First-principles data

- Mg2ZnCdTe4 (P-4m2), 2 + 2 superlattice: mBJ hole mass (harmonic mean over directions) 0.454 m_e
- Ba2TeSe (#123), superlattice period 3 + 3: DFT (PBE) hole mass (harmonic mean over directions) 0.401 m_e
- Cd3ZnTeSSe2 (#6), superlattice period 2 + 2: DFT (PBEsol) (remark: doubtful: the cells may differ in a second way, such as a distortion that only some of them made, so their differences needn't come from the stated change) hole mass (harmonic mean over directions) 0.199 m_e